DFT results

1. monoclinic ZrO2 (space group P21/c), Ge on Zr's site next to Mg on Zr's site: r²SCAN (remark: the host may rearrange around Ge_Zr–Mg_Zr(0)) metastable transition level above valence band (0/-1) 0.93 eV
2. Ni₅O₈ (space group C2/m, monoclinic): r²SCAN+U net moment 0.00 μB per atom
3. Au₂SrGe₂ (space group I4/mmm, tetragonal), (001)-oriented surface, top layer a half layer of Au, then Ge: r²SCAN work function 4.66 eV
4. MnBaB₂O₅ (space group P2₁/c, monoclinic), (111̄)-oriented surface, top layer a half layer of Ba, then O, from the bulk band edges: r²SCAN+U electron affinity 0.32 eV
5. C6H15NO8 (space group P21), (100) surface, ending in H (out of HO) over H, O (out of HO) and H: r²SCAN+rVV10 surface energy 0.17 J/m²
6. BaAl₂P₄O₁₄ (space group P1̄, triclinic), Oᵢ: r²SCAN with HSE06 band edges zero phonon line (electron capture at charge -1) 3.64 eV, relaxation energy (electron capture at charge -1) 1.68 eV, mean phonon energy (electron capture at charge -1) 81 meV, classical barrier to nonradiative capture (electron capture at charge -1) 0.57 eV, emission peak if radiative (electron capture at charge -1) 1.96 eV, emission width at 300 K (electron capture at charge -1) 0.91 eV
7. Fe₃S (space group I4̄, tetragonal), (101)-oriented surface, top layer Fe, then Fe, Fe and S: r²SCAN work function 4.92 eV
8. Y₇LaO₁₂ (space group C2/c, monoclinic), Laᵢ: r²SCAN with HSE06 band edges transition level above valence band (0/-1) 4.92 eV, transition level below conduction band (0/-1) 0.64 eV, transition level above valence band (-1/-2) 5.13 eV, transition level below conduction band (-1/-2) 0.44 eV
9. Ca₃AsCl₃ (space group Pm3̄m, cubic), Cl_As, optimal growth conditions for forming the defect: r²SCAN+rVV10 with HSE06 band edges (remark: further charges may be stable) formation energy with Fermi level in mid gap 0.03 eV
10. Sn₀.₂₃₃La₀.₇₆₇Te (space group Fm3̄m, cubic), random alloy: r²SCAN+rVV10 (remark: The cell didn't keep the structure that is given, since its atoms moved up to 1.5 Å from their sites, so its values are those of a distorted form) energy of formation -1.48 eV per atom
11. Tb3CuSnS7 (space group P63), Ni on Sn's site: r²SCAN with HSE06 band edges (remark: further charges may be stable) zero phonon line (electron capture at charge -1) 1.37 eV, relaxation energy (electron capture at charge -1) 0.38 eV, mean phonon energy (electron capture at charge -1) 30 meV, lower bound on the Huang Rhys factor (electron capture at charge -1) 12.6, classical barrier to nonradiative capture (electron capture at charge -1) 0.66 eV, emission peak if radiative (electron capture at charge -1) 1.00 eV
12. tantalum oxynitride (TaON) (space group C2/m, monoclinic), Nᵢ: HSE06 (remark: further charges may be stable) transition level above valence band (+3/+1) 1.55 eV, transition level below conduction band (+3/+1) 1.83 eV, transition level above valence band (+1/-1) 1.89 eV, transition level below conduction band (+1/-1) 1.49 eV
13. NiCa₄O₆ (space group R3̄c, rhombohedral), Nd_Ca, reduced coordinates (0.37, 0, 0.25), position 18e: r²SCAN with HSE06 band edges (remark: further charges may be stable) unpaired electrons outside 4f shells (charge +1) 0.00, unpaired electrons outside 4f shells (charge 0) 1
14. InMg₂AgTe₄ (space group I4̄2m, tetragonal), (001)-oriented surface, top layer a half layer of Mg, then 2 Te: r²SCAN+rVV10 calculated gap at face 1.25 eV
15. ordered Ga₀.₂₅Al₀.₇₅As (space group P4̄3m, cubic), v_Al: HSE06 transition level above valence band (+3/+1) 0.45 eV, transition level below conduction band (+3/+1) 1.45 eV, transition level above valence band (+1/-1) 0.82 eV, transition level below conduction band (+1/-1) 1.08 eV, transition level above valence band (-1/-2) 0.91 eV, transition level below conduction band (-1/-2) 0.99 eV
16. Ga5As3Se3 (space group Pmm2), Se vacancy, site 1b at 0 0.5 0.76: DD-RSH-CAM transition level above valence band (+2/0) 0.12 eV, transition level below conduction band (+2/0) 1.58 eV, transition level above valence band (0/-1) 1.40 eV, transition level below conduction band (0/-1) 0.29 eV